r2SCAN+rVV10 run on Mg4Nb2O9 (P-3c1) finished: density = 4.43 g/cm3, decomposition energy ΔEd (compound minus competing phases) = -14 meV per atom, atomization energy per atom = 6.14 eV per atom
r²SCAN run on SrZrN2 (P63/mmc, no. 194) finished: density = 5.93 g/cm3, decomposition energy ΔEd (compound minus competing phases) = -87 meV per atom, atomization energy per atom = 5.83 eV per atom
r²SCAN run on Y5Ni2Br2 (I4/mcm) finished: density = 4.94 g/cm3, decomposition energy ΔEd (compound minus competing phases) = 192 meV per atom, atomization energy per atom = 4.27 eV per atom, density of states at the Fermi level = 0.79 per eV per atom
r2SCAN+rVV10 run on Tl2LaCl5 (Pnma) finished: density = 5.33 g/cm3, decomposition energy ΔEd (compound minus competing phases) = -7 meV per atom, atomization energy per atom = 4.00 eV per atom; vs expt.: Tl2LaCl5 (Pnma): density 5.16 g/cm³ (single crystal, Ce-doped)
r2SCAN+rVV10 run on RbK28Li3Si32 (R-3, no. 148), no spin finished: density = 1.78 g/cm3, atomization energy per atom = 3.05 eV per atom
r²SCAN run on ZrGa2 (Imma, no. 74) finished: density = 7.33 g/cm3, decomposition energy ΔEd (compound minus competing phases) = -19 meV per atom, density of states at the Fermi level = 0.15 per eV per atom
r²SCAN run on TiPt2Zn (I4/mmm, no. 139) finished: density = 14.26 g/cm3, decomposition energy ΔEd (compound minus competing phases) = -61 meV per atom, atomization energy per atom = 5.29 eV per atom, density of states at the Fermi level = 0.15 per eV per atom
r²SCAN run on Ca4HfN4 (Cmcm, no. 63) finished: density = 4.29 g/cm3, decomposition energy ΔEd (compound minus competing phases) = 164 meV per atom, atomization energy per atom = 4.95 eV per atom
r²SCAN run on Zr12Si8SeS3 (P21/m, no. 11) finished: density = 5.77 g/cm3, decomposition energy ΔEd (compound minus competing phases) = 40 meV per atom, atomization energy per atom = 6.08 eV per atom, density of states at the Fermi level = 0.33 per eV per atom
LDA run on Ni2GeSi (Pmn21) finished: density = 7.47 g/cm3, decomposition energy ΔEd (compound minus competing phases) = 6 meV per atom, density of states at the Fermi level = 0.26 per eV per atom
r²SCAN run on K3BaTa2W2O12 (Pn-3m) finished: density = 7.71 g/cm3, decomposition energy ΔEd (compound minus competing phases) = 48 meV per atom, atomization energy per atom = 6.22 eV per atom, density of states at the Fermi level = 0.20 per eV per atom
r²SCAN run on Y2(SO4)3 (R-3c) finished: density = 2.66 g/cm3, decomposition energy ΔEd (compound minus competing phases) = -106 meV per atom, atomization energy per atom = 5.33 eV per atom; vs expt.: Y2(SO4)3 (phase not stated): density 2.61 g/cm³
r²SCAN run on B6O3N4 (P31m, no. 157) finished: density = 2.25 g/cm3, decomposition energy ΔEd (compound minus competing phases) = 15 meV per atom, atomization energy per atom = 6.80 eV per atom
r²SCAN run on YZrRe2Os2 (Cmc21) finished: density = 14.65 g/cm3, atomization energy per atom = 7.22 eV per atom, density of states at the Fermi level = 0.634 per eV per atom
r2SCAN+rVV10 run on Cs3IrSn12 (Fm-3, no. 202) finished: density = 5.34 g/cm3, decomposition energy ΔEd (compound minus competing phases) = 129 meV per atom, atomization energy per atom = 3.36 eV per atom
r²SCAN run on SrHf2N3 (C2/m) finished: density = 10.16 g/cm3, decomposition energy ΔEd (compound minus competing phases) = 104 meV per atom, atomization energy per atom = 6.43 eV per atom, density of states at the Fermi level = 0.19 per eV per atom
r²SCAN run on Y3Si4 (Cmcm, no. 63) finished: density = 4.37 g/cm3, decomposition energy ΔEd (compound minus competing phases) = 43 meV per atom, atomization energy per atom = 5.19 eV per atom, density of states at the Fermi level = 0.29 per eV per atom
HSE06 run on TlCa6La5Ga18O6S36 (P1, no. 1) finished: density = 3.81 g/cm3
r²SCAN run on Ga2SiO3 (P4/n, no. 85) finished: density = 3.46 g/cm3, decomposition energy ΔEd (compound minus competing phases) = 160 meV per atom, atomization energy per atom = 5.08 eV per atom
r2SCAN+rVV10 run on CsNi3Ge3 (P-3m1, no. 164) finished: density = 5.19 g/cm3, decomposition energy ΔEd (compound minus competing phases) = 105 meV per atom, atomization energy per atom = 4.15 eV per atom, density of states at the Fermi level = 0.46 per eV per atom
r²SCAN run on Cd2InO2(BO3) (Pbam, no. 55) finished: density = 6.48 g/cm3, decomposition energy ΔEd (compound minus competing phases) = 5 meV per atom, atomization energy per atom = 4.60 eV per atom
r2SCAN+rVV10 run on Cs3Ta14W8Sn2Sb4 (C2/m) finished: density = 12.10 g/cm3, decomposition energy ΔEd (compound minus competing phases) = 80 meV per atom, atomization energy per atom = 6.74 eV per atom, density of states at the Fermi level = 0.61 per eV per atom
r²SCAN run on TlYCdS3 (Cmcm) finished: density = 5.33 g/cm3, decomposition energy ΔEd (compound minus competing phases) = 89 meV per atom, atomization energy per atom = 4.03 eV per atom
r²SCAN run on Na2HgGeO4 (Pmn21, no. 31) finished: density = 5.40 g/cm3, decomposition energy ΔEd (compound minus competing phases) = 35 meV per atom, atomization energy per atom = 3.76 eV per atom
r²SCAN run on NaSi6N4 (Cc) finished: density = 2.75 g/cm3, decomposition energy ΔEd (compound minus competing phases) = 63 meV per atom, atomization energy per atom = 5.19 eV per atom
r2SCAN+rVV10 run on Al2Te2Se (Cc, no. 9) finished: density = 4.31 g/cm3, decomposition energy ΔEd (compound minus competing phases) = 20 meV per atom, atomization energy per atom = 3.70 eV per atom
r²SCAN run on Ba8Zr3Ta4O24 (P-3m1, no. 164) finished: density = 7.25 g/cm3, decomposition energy ΔEd (compound minus competing phases) = -4 meV per atom, atomization energy per atom = 6.85 eV per atom
r2SCAN+rVV10 run on Na2Mg7Sn2As8 (P-4m2) finished: density = 3.71 g/cm3, decomposition energy ΔEd (compound minus competing phases) = 29 meV per atom, atomization energy per atom = 3.04 eV per atom
r2SCAN+rVV10 run on CuAl21S32 (P-4m2) finished: density = 2.82 g/cm3, decomposition energy ΔEd (compound minus competing phases) = 9 meV per atom, atomization energy per atom = 4.59 eV per atom
r2SCAN+rVV10 run on ordered Ge0.25Si0.75C (I-42m, no. 121) finished: density = 3.99 g/cm3, decomposition energy ΔEd (compound minus competing phases) = 86 meV per atom, atomization energy per atom = 6.33 eV per atom
r2SCAN+U+rVV10 run on TlCu2O4 (I41/a, no. 88) finished: density = 8.68 g/cm3
r²SCAN run on Tb4Zr2N5 (C2/m, no. 12) finished: density = 8.82 g/cm3, decomposition energy ΔEd (compound minus competing phases) = 42 meV per atom, density of states at the Fermi level = 0.30 per eV per atom